Calculated properties

| formula | space group | system | theory | net spin moment of the cell [μB] | largest spin moment on one atom [μB] |
|---|---|---|---|---|---|
| KTlCl₂ | R3m | K-site Eu, 1 of 7 replaced | r2SCAN | 8 | 6.905 |